DFT results

formula, system, method, remark, calculated change in the band gap from the dopants' lattice strain alone [eV]
Ga-site-doped GaAs (F-43m) with 3.4×10²⁰ Al atoms per cm³ (1.56% of that sublattice), "host at its undoped r2SCAN lattice constants, with an ordered array of neutral impurities", r2SCAN, not checked against measurements, 0.000
In-site-doped InP (F-43m) with 6.1×10²⁰ Mn atoms per cm³ (3.12% of that sublattice), "neutral dopant in a periodic supercell, lattice parameters fixed at undoped r2SCAN+rVV10 values, -43m site symmetry", r2SCAN, not checked against measurements, 0.035